DFT results

| Compound | System | Functional | Mean net Bader charge of Be [e] | Mean net Bader charge of Zr [e] | Mean net Bader charge of O [e] |
|---|---|---|---|---|---|
| antipolar Pbca-ZrO2 with 3.12% of the host cations replaced by beryllium and 1.56% of the oxygen sites left vacant to compensate | epitaxially strained to the (111) plane of the polar phase at -2% biaxial strain, in its own lowest-energy orientation, single Zr31BeO63 SQS | r²SCAN+rVV10 | 1.76 | 2.68 | -1.35 |